Computed values

We ran r2SCAN on Ru2Sn3 [#54] and found that its interband part of Im ε(ω) at a photon energy of 3 eV is 17 and its interband part of Im ε(ω) at a photon energy of 5 eV is 19.
When Ca2Ni2Ga3 [C2/m] is calculated with r2SCAN, the interband part of Im ε(ω) at a photon energy of 0.5 eV is 48, the interband part of Im ε(ω) at a photon energy of 0.75 eV is 46, the interband part of Im ε(ω) at a photon energy of 1 eV is 23, the interband part of Im ε(ω) at a photon energy of 1.25 eV is 19, the interband part of Im ε(ω) at a photon energy of 1.5 eV is 18 and the interband part of Im ε(ω) at a photon energy of 2 eV is 15.
When Rh4Si3P [Pm] is calculated with r2SCAN, the interband part of Im ε(ω) at a photon energy of 0.5 eV is 7.1, the interband part of Im ε(ω) at a photon energy of 0.75 eV is 6.5, the interband part of Im ε(ω) at a photon energy of 1 eV is 6.3, the interband part of Im ε(ω) at a photon energy of 1.25 eV is 5.4, the interband part of Im ε(ω) at a photon energy of 1.5 eV is 6.8 and the interband part of Im ε(ω) at a photon energy of 2 eV is 15.
We ran r2SCAN on Ge4Ni2Zr3 [#12] and found that its interband part of Im ε(ω) at a photon energy of 0.5 eV is 48, its interband part of Im ε(ω) at a photon energy of 0.75 eV is 35, its interband part of Im ε(ω) at a photon energy of 1 eV is 33, its interband part of Im ε(ω) at a photon energy of 1.25 eV is 30, its interband part of Im ε(ω) at a photon energy of 1.5 eV is 27 and its interband part of Im ε(ω) at a photon energy of 2 eV is 20.
When Ga5Y3 [#63] is calculated with r2SCAN, the interband part of Im ε(ω) at a photon energy of 0.5 eV is 65, the interband part of Im ε(ω) at a photon energy of 0.75 eV is 46, the interband part of Im ε(ω) at a photon energy of 1 eV is 40, the interband part of Im ε(ω) at a photon energy of 1.25 eV is 28, the interband part of Im ε(ω) at a photon energy of 1.5 eV is 23 and the interband part of Im ε(ω) at a photon energy of 2 eV is 16.
We ran r2SCAN on Ga3Hf4Zn [#25] and found that its interband part of Im ε(ω) at a photon energy of 0.5 eV is 36, its interband part of Im ε(ω) at a photon energy of 0.75 eV is 30, its interband part of Im ε(ω) at a photon energy of 1 eV is 26, its interband part of Im ε(ω) at a photon energy of 1.25 eV is 21, its interband part of Im ε(ω) at a photon energy of 1.5 eV is 18 and its interband part of Im ε(ω) at a photon energy of 2 eV is 12.
When N2NbTi [#123] is calculated with r2SCAN, the interband part of Im ε(ω) at a photon energy of 3 eV is 2.2 and the interband part of Im ε(ω) at a photon energy of 5 eV is 5.8.
When Cu3Ni2Sr [#63] is calculated with r2SCAN, the interband part of Im ε(ω) at a photon energy of 3 eV is 11 and the interband part of Im ε(ω) at a photon energy of 5 eV is 4.9.
When Fe3AuN [Pm-3m] is calculated with r2SCAN, the interband part of Im ε(ω) at a photon energy of 0.5 eV is 46, the interband part of Im ε(ω) at a photon energy of 0.75 eV is 36, the interband part of Im ε(ω) at a photon energy of 1 eV is 34, the interband part of Im ε(ω) at a photon energy of 1.25 eV is 19, the interband part of Im ε(ω) at a photon energy of 1.5 eV is 18 and the interband part of Im ε(ω) at a photon energy of 2 eV is 18.
When Ni2Sc4Sn5 [#10] is calculated with r2SCAN, the interband part of Im ε(ω) at a photon energy of 3 eV is 17 and the interband part of Im ε(ω) at a photon energy of 5 eV is 8.1.
When NiPTe [#31] is calculated with r2SCAN, the interband part of Im ε(ω) at a photon energy of 3 eV is 17 and the interband part of Im ε(ω) at a photon energy of 5 eV is 8.0.
We ran r2SCAN on CrVW6 [#65] and found that its interband part of Im ε(ω) at a photon energy of 3 eV is 20 and its interband part of Im ε(ω) at a photon energy of 5 eV is 24.
When Ru5ZnZr6 [#71] is calculated with r2SCAN, the interband part of Im ε(ω) at a photon energy of 0.5 eV is 56, the interband part of Im ε(ω) at a photon energy of 0.75 eV is 40, the interband part of Im ε(ω) at a photon energy of 1 eV is 37, the interband part of Im ε(ω) at a photon energy of 1.25 eV is 37, the interband part of Im ε(ω) at a photon energy of 1.5 eV is 27 and the interband part of Im ε(ω) at a photon energy of 2 eV is 22.
When Cu6Hf2Zr [#191] is calculated with r2SCAN, the interband part of Im ε(ω) at a photon energy of 0.5 eV is 59, the interband part of Im ε(ω) at a photon energy of 0.75 eV is 50, the interband part of Im ε(ω) at a photon energy of 1 eV is 43, the interband part of Im ε(ω) at a photon energy of 1.25 eV is 46, the interband part of Im ε(ω) at a photon energy of 1.5 eV is 38 and the interband part of Im ε(ω) at a photon energy of 2 eV is 24.
When Ca3Pd [#63] is calculated with r2SCAN, the interband part of Im ε(ω) at a photon energy of 3 eV is 3.4 and the interband part of Im ε(ω) at a photon energy of 5 eV is 2.9.
We ran r2SCAN on AgAlSr [#14] and found that its interband part of Im ε(ω) at a photon energy of 0.5 eV is 51, its interband part of Im ε(ω) at a photon energy of 0.75 eV is 50, its interband part of Im ε(ω) at a photon energy of 1 eV is 40, its interband part of Im ε(ω) at a photon energy of 1.25 eV is 36, its interband part of Im ε(ω) at a photon energy of 1.5 eV is 27 and its interband part of Im ε(ω) at a photon energy of 2 eV is 12.
We ran r2SCAN on LaPd2BiAs [P4/nmm] and found that its interband part of Im ε(ω) at a photon energy of 3 eV is 11 and its interband part of Im ε(ω) at a photon energy of 5 eV is 8.1.
We ran r2SCAN+rVV10 on AgCl8Pb2Sr [#10] and found that its interband part of Im ε(ω) at a photon energy of 0.5 eV is 1.7, its interband part of Im ε(ω) at a photon energy of 0.75 eV is 1.1, its interband part of Im ε(ω) at a photon energy of 1 eV is 0.57, its interband part of Im ε(ω) at a photon energy of 1.25 eV is 0.22, its interband part of Im ε(ω) at a photon energy of 1.5 eV is 0.45 and its interband part of Im ε(ω) at a photon energy of 2 eV is 0.84.
When Ga3Ge [#221] is calculated with r2SCAN, the interband part of Im ε(ω) at a photon energy of 0.5 eV is 166, the interband part of Im ε(ω) at a photon energy of 0.75 eV is 64, the interband part of Im ε(ω) at a photon energy of 1 eV is 49, the interband part of Im ε(ω) at a photon energy of 1.25 eV is 33, the interband part of Im ε(ω) at a photon energy of 1.5 eV is 37 and the interband part of Im ε(ω) at a photon energy of 2 eV is 18.
When Sr2Ir3PdSn4 [P-4m2] is calculated with r2SCAN, the interband part of Im ε(ω) at a photon energy of 3 eV is 7.3 and the interband part of Im ε(ω) at a photon energy of 5 eV is 5.9.
When Ru2TaZn [#123] is calculated with r2SCAN, the interband part of Im ε(ω) at a photon energy of 3 eV is 28 and the interband part of Im ε(ω) at a photon energy of 5 eV is 11.
We ran r2SCAN on As3P2SbY6 [#12] and found that its interband part of Im ε(ω) at a photon energy of 3 eV is 9.6 and its interband part of Im ε(ω) at a photon energy of 5 eV is 9.1.
When Ga2Rh5Y2Zn [#127] is calculated with r2SCAN, the interband part of Im ε(ω) at a photon energy of 0.5 eV is 66, the interband part of Im ε(ω) at a photon energy of 0.75 eV is 31, the interband part of Im ε(ω) at a photon energy of 1 eV is 17, the interband part of Im ε(ω) at a photon energy of 1.25 eV is 24, the interband part of Im ε(ω) at a photon energy of 1.5 eV is 27 and the interband part of Im ε(ω) at a photon energy of 2 eV is 19.
When Au2AgAl [Imm2] is calculated with r2SCAN, the interband part of Im ε(ω) at a photon energy of 3 eV is 8.7 and the interband part of Im ε(ω) at a photon energy of 5 eV is 4.5.
When Zr2CuGa3 [Cm] is calculated with r2SCAN, the interband part of Im ε(ω) at a photon energy of 3 eV is 17 and the interband part of Im ε(ω) at a photon energy of 5 eV is 14.
We ran r2SCAN on Mg2Pd2Si3 [#12] and found that its interband part of Im ε(ω) at a photon energy of 0.5 eV is 24, its interband part of Im ε(ω) at a photon energy of 0.75 eV is 32, its interband part of Im ε(ω) at a photon energy of 1 eV is 34, its interband part of Im ε(ω) at a photon energy of 1.25 eV is 23, its interband part of Im ε(ω) at a photon energy of 1.5 eV is 20 and its interband part of Im ε(ω) at a photon energy of 2 eV is 18.
When GaHfSc2 [#123] is calculated with r2SCAN, the interband part of Im ε(ω) at a photon energy of 3 eV is 13 and the interband part of Im ε(ω) at a photon energy of 5 eV is 7.8.
We ran r2SCAN on Ge2HfPt7 [#139] and found that its interband part of Im ε(ω) at a photon energy of 3 eV is 19 and its interband part of Im ε(ω) at a photon energy of 5 eV is 8.9.
We ran r2SCAN on MoNbW [#107] and found that its interband part of Im ε(ω) at a photon energy of 0.5 eV is 44, its interband part of Im ε(ω) at a photon energy of 0.75 eV is 53, its interband part of Im ε(ω) at a photon energy of 1 eV is 41, its interband part of Im ε(ω) at a photon energy of 1.25 eV is 37, its interband part of Im ε(ω) at a photon energy of 1.5 eV is 30 and its interband part of Im ε(ω) at a photon energy of 2 eV is 24.
When AsPrS [#62] is calculated with r2SCAN, the interband part of Im ε(ω) at a photon energy of 0.5 eV is 13, the interband part of Im ε(ω) at a photon energy of 0.75 eV is 12, the interband part of Im ε(ω) at a photon energy of 1 eV is 13, the interband part of Im ε(ω) at a photon energy of 1.25 eV is 12, the interband part of Im ε(ω) at a photon energy of 1.5 eV is 11 and the interband part of Im ε(ω) at a photon energy of 2 eV is 11.
When S2SrY [#123] is calculated with r2SCAN, the interband part of Im ε(ω) at a photon energy of 0.5 eV is 0.45, the interband part of Im ε(ω) at a photon energy of 0.75 eV is 0.22, the interband part of Im ε(ω) at a photon energy of 1 eV is 0.15, the interband part of Im ε(ω) at a photon energy of 1.25 eV is 0.14, the interband part of Im ε(ω) at a photon energy of 1.5 eV is 0.57 and the interband part of Im ε(ω) at a photon energy of 2 eV is 1.0.
When Ga3La3Ni2 [#12] is calculated with r2SCAN, the interband part of Im ε(ω) at a photon energy of 0.5 eV is 74, the interband part of Im ε(ω) at a photon energy of 0.75 eV is 49, the interband part of Im ε(ω) at a photon energy of 1 eV is 37, the interband part of Im ε(ω) at a photon energy of 1.25 eV is 33, the interband part of Im ε(ω) at a photon energy of 1.5 eV is 28 and the interband part of Im ε(ω) at a photon energy of 2 eV is 21.